Calculations on the (110) surface of Mo<sub>7</sub>W<sub>24</sub>Zr (Fm-3m) with DFT-r2SCAN yield a surface energy per unit area of 3.3 J/m2.
Calculations on the (10-1) surface of In<sub>3</sub>Se<sub>2</sub>S<sub>2</sub> (C2/m) with DFT-r2SCAN yield a surface energy per unit area of 0.3 J/m2.
With DFT-r2SCAN, we obtain for the (221) surface of AuSi<sub>15</sub>B<sub>8</sub>P<sub>8</sub> (C2) a surface energy per unit area of 1.5 J/m2.
Calculations on the (301) surface of Pd<sub>8</sub>Cr (I4/mmm) with DFT-r2SCAN yield a surface energy per unit area of 1.6 J/m2.
Calculations on the (001) surface of Mo<sub>4</sub>ThNa<sub>4</sub>O<sub>16</sub> (I4<sub>1</sub>/a) with DFT-r2SCAN yield a surface energy per unit area of 0.5 J/m2.
Calculations on the (321) surface of Cd<sub>3</sub>Mg<sub>12</sub>BaTe<sub>16</sub> (I-43m) with DFT-r2SCAN yield a surface energy per unit area of 0.5 J/m2.
Calculations on the (0001) surface of Ca<sub>4</sub>N<sub>2</sub>HBr (R-3m) with DFT-r2SCAN (remark: may be polar) yield a surface energy per unit area of 1.2 J/m2.
With DFT-r2SCAN, we obtain for the (113) surface of Sm2CoGa8 (P4/mmm) (no spin) a surface energy per unit area of 1.1 J/m2.